Ca2NiPtGa (Imm2) by DFT-PBEsol => volume 19.7 Å³/atom